{"compound": "NiMnSb(100) on top of CrB(010)", "method": "r²SCAN+rVV10", "minimum interfacial distance [angstrom]": 2.08, "Φ(NiMnSb) − Φ(CrB) [eV]": -0.407}
{"compound": "NiWO4(120) on top of trigonal SiO2(10-10)", "method": "r²SCAN+rVV10", "minimum interfacial distance [angstrom]": 1.65, "potential step due to the interface dipole [eV]": -1.96}
{"compound": "Ba3In2O6(001) on top of Ba2In2O5(100)", "method": "r²SCAN+rVV10", "minimum interfacial distance [angstrom]": 2.06}
{"compound": "Fm-3m MgO(100) on I-42d CuAlTe2(001)", "method": "r²SCAN+rVV10", "minimum interfacial distance [angstrom]": 3.10, "potential step due to the interface dipole [eV]": -0.230}
{"compound": "WSi2(101) on top of rhombohedral MoS2(0001)", "method": "r²SCAN+rVV10", "minimum interfacial distance [angstrom]": 2.74, "potential step due to the interface dipole [eV]": 0.00331}
{"compound": "RuAl(110) on top of SrAgP(10-10)", "method": "r²SCAN+rVV10", "minimum interfacial distance [angstrom]": 2.25, "potential step due to the interface dipole [eV]": 1.31}
{"compound": "CoS2(100) on top of Cu2CdSnS4(001)", "method": "r²SCAN+rVV10", "minimum interfacial distance [angstrom]": 2.33, "potential step due to the interface dipole [eV]": -0.0750}
{"compound": "Pt(111) on top of Al5C3N(0001)", "method": "r²SCAN+rVV10", "minimum interfacial distance [angstrom]": 2.21, "potential step due to the interface dipole [eV]": 2.24}